crystal, symmetry, case, theory, remark, result
CsRbLiRhBr6, P3m1, "+3% equibiaxial strain in (11-20), other strain components zero", DFT (PBEsol), -, min. optical phonon freq. at Γ (imag. as negative) 28.42 1/cm; ⟨ε∞⟩ 3.570; mean long-wavelength refractive index 1.889
MoVFeAl, P4mm, -, SevenNet-0 (machine-learned potential), -, min. optical phonon freq. at Γ (imag. as negative) 86.16 1/cm
ordered Cd0.2Zn0.8Te, P3m1, -2% (0001) biaxial strain, DFT (r2SCAN), -, min. optical phonon freq. at Γ (imag. as negative) 15.31 1/cm; ⟨ε∞⟩ 7.660; mean long-wavelength refractive index 2.768
PbTiF6, Fm-3m, -, vdW-DF-cx, -, min. optical phonon freq. at Γ (imag. as negative) -69.38 1/cm
MnRu2Sb, Fm-3m, -, DFT (r2SCAN), -, min. optical phonon freq. at Γ (imag. as negative) 187.7 1/cm
rhombohedral elemental bismuth, -, +0.8% (11-20) biaxial strain, DFT (r2SCAN), -, min. optical phonon freq. at Γ (imag. as negative) 88.49 1/cm
ordered Ba0.25Sr0.75O, Pm-3m, -, SevenNet-0 (machine-learned potential), -, min. optical phonon freq. at Γ (imag. as negative) 84.25 1/cm
Zr3SSe5, P3m1, +1% biaxial strain in the (0001) plane, GFN1-xTB (tight binding), doubtful: it relaxed to a cell whose proportions differ from the given one's by over 8%, min. optical phonon freq. at Γ (imag. as negative) 19.76 1/cm
SnMgSe2, P63mc, uniaxial strain ε = +0.8% along [1-100], r2SCAN+rVV10, -, min. optical phonon freq. at Γ (imag. as negative) 21.98 1/cm
TeSO6, R-3, -, PET-MAD-S 1.6 (machine-learned potential), -, min. optical phonon freq. at Γ (imag. as negative) 259.4 1/cm
ZrAuBr6, P-1, -, r2SCAN+D3(BJ), -, min. optical phonon freq. at Γ (imag. as negative) 37.49 1/cm
ordered BeS0.5Se0.5, P-4m2, under an applied pressure of 3 GPa, DFT (r2SCAN), -, min. optical phonon freq. at Γ (imag. as negative) 191.6 1/cm
BaLa2ZrO6, R3, -, DFT (PBEsol), -, min. optical phonon freq. at Γ (imag. as negative) 87.31 1/cm; ⟨ε∞⟩ 4.496; mean long-wavelength refractive index 2.120; linear birefringence (e-ray index minus o-ray index) -0.070
barium zinc oxide (BaZnO2), R-3m, under an applied pressure of 3 GPa, DFT (PBEsol), -, min. optical phonon freq. at Γ (imag. as negative) 105.4 1/cm
ordered Sn0.25Si0.75, Cm, keeping the GeSi3 lattice, DFT (PBEsol), -, min. optical phonon freq. at Γ (imag. as negative) 28.97 1/cm
ordered In0.8Ga0.2Sb, Imm2, -, PET-OMat-S (machine-learned potential), -, min. optical phonon freq. at Γ (imag. as negative) 30.50 1/cm